Simulation summary

Q: What does r²SCAN give for TiTa2Co9 [P-3m1]?
A: The net spin moment is 0.54 Bohr magnetons per atom.

Task: estimate the HSE result for the strontium tin technetium oxide Sr2SnTcO6 [P21/c, no. 14].
Answer: net spin moment 0.00 Bohr magnetons per atom

Task: estimate the r2SCAN+rVV10 result for LuLa2B3N6 [P-1, no. 2].
Answer: net spin moment 0.00 Bohr magnetons per atom

Task: estimate the r²SCAN result for the barium strontium silicide Ba2Sr3Si7 [P-62m, no. 189].
Answer: net spin moment 0.00 Bohr magnetons per atom

Q: What does r²SCAN give for the manganese indium oxide Mn2In2O7 [Fd-3m, no. 227]?
A: The net spin moment is 0.55 Bohr magnetons per atom.

Task: estimate the GGA-PBEsol result for fluorite-type cobalt disilicide.
Answer: net spin moment 0.00 Bohr magnetons per atom

Q: What does r2SCAN+U give for the zinc manganese oxide Zn3Mn5O8 [I-43m, no. 217]?
A: The net spin moment is 0.00 Bohr magnetons per atom.

Q: What does r2SCAN+U give for NiMoO3 [Pm]?
A: The net spin moment is 0.40 Bohr magnetons per atom.

Task: estimate the GGA-PBEsol result for Ti2GeO2 [Pmmn, no. 59].
Answer: net spin moment 0.00 Bohr magnetons per atom

Q: What does r²SCAN give for the Fe-Co-Sn compound Fe2Co3Sn [P-3m1, no. 164]?
A: The net spin moment is 1.83 Bohr magnetons per atom.

Task: estimate the r²SCAN result for the Mo-Re-Fe compound MoRe7Fe4 [R3m, no. 160].
Answer: net spin moment 0.00 Bohr magnetons per atom

Q: What does r²SCAN give for YbSr2Si3O9 [C2/c, no. 15]?
A: The net spin moment is 0.00 Bohr magnetons per atom.

Task: estimate the r²SCAN result for CrCoIrPdPtZn3 [P4mm].
Answer: net spin moment 0.23 Bohr magnetons per atom

Q: What does r²SCAN give for cesium auride [P213, no. 198]?
A: The net spin moment is 0.00 Bohr magnetons per atom.

Task: estimate the HSE result for Lu2Sc6CrN9 [R-3].
Answer: net spin moment 0.00 Bohr magnetons per atom

Task: estimate the r2SCAN+rVV10 result for TaAgSb2Te6 [P3, no. 143] (remark: the magnetic order is undecided).
Answer: net spin moment 0.01 Bohr magnetons per atom

Task: estimate the r²SCAN result for the strontium chromium silicide SrCr3Si [Pmma, no. 51].
Answer: net spin moment 0.00 Bohr magnetons per atom

Task: estimate the r²SCAN result for the chromium hafnium nitride CrHf3N5 [P21/m, no. 11].
Answer: net spin moment 0.00 Bohr magnetons per atom

Q: What does r²SCAN give for the yttrium germanide Y2Ge [I4/mmm, no. 139] (remark: the magnetic order is undecided)?
A: The net spin moment is 0.15 Bohr magnetons per atom.

Task: estimate the r2SCAN+rVV10 result for Sr4Sb2Te [I-42d, no. 122].
Answer: net spin moment 0.00 Bohr magnetons per atom

Q: What does r2SCAN+rVV10 give for the tin tungsten oxide SnWO3 [R3m, no. 160]?
A: The net spin moment is 0.00 Bohr magnetons per atom.

Task: estimate the r²SCAN result for the aluminum rhodium oxide Al2RhO5 [C2/c, no. 15].
Answer: net spin moment 0.00 Bohr magnetons per atom

Task: estimate the GGA-PBEsol result for the magnesium vanadium nitride MgVN2 [R-3m, no. 166] (remark: the magnetic order is undecided).
Answer: net spin moment 0.09 Bohr magnetons per atom

Task: estimate the r2SCAN+U result for the copper manganese titanium oxide Cu2MnTiO6 [P2/m, no. 10] (remark: the magnetic order is undecided).
Answer: net spin moment 0.10 Bohr magnetons per atom